Calculated properties

According to r2SCAN + spin-orbit coupling, PtLiNaF6 (space group No. 163) has a valence-band spin splitting Δ_v of 0.00 meV, a linear-in-k valence-band spin-splitting parameter of 0.00 eV Å, a spin-orbit-induced spin splitting in the conduction band of 0.00 meV and a conduction-band spin-splitting coefficient α of 0.00 eV Å.
According to r²SCAN, MoNa5O4N (space group No. 63) has a non-SOC r2SCAN band gap of 2.96 eV.
At the r²SCAN level, Sn3CuBa3 (space group No. 12) shows a Ba 5d partial density of states at the Fermi level per eV per Ba atom of 0.41, a Cu 3d partial density of states at the Fermi level per eV per Cu atom of 0.13, a Sn 5s partial density of states at the Fermi level per eV per Sn atom of 0.009 and a Sn 5p partial density of states at the Fermi level per eV per Sn atom of 0.54.
According to r2SCAN+U+rVV10, CsRb2MnBr5 (space group I4/mcm) has an electron effective mass of 3.90 m_0.
According to r²SCAN, Al6PtCa (space group No. 123) has a Ca 3d partial density of states at the Fermi level per eV per Ca atom of 0.27, a Pt 5d partial density of states at the Fermi level per eV per Pt atom of 0.094 and an Al 3p partial density of states at the Fermi level per eV per Al atom of 0.30.
According to r2SCAN+U shifted to the HSE06 gap, CrSb(PO4)2 (space group P21/m) has a RI (long-wavelength limit) of 1.85, a high-frequency dielectric constant of 3.42, an index of refraction at 589 nm of 1.89, an optical birefringence (λ → ∞) of 0.079, a birefringence at 589 nm of 0.086 and an Abbe number of 32.
According to r2SCAN+rVV10, SnBaSb2 (space group No. 140) has a mean net atomic charge of Ba from Bader analysis of 1.28 e, a mean net atomic charge of Sn from Bader analysis of 0.32 e and a mean net atomic charge of Sb from Bader analysis of -0.80 e.
At the r2SCAN+rVV10 level, ScBiSe2 (space group No. 166) shows a minimum scandium–selenium bond distance d_min of 2.67 angstrom and a minimum bismuth–selenium bond distance d_min of 2.87 angstrom.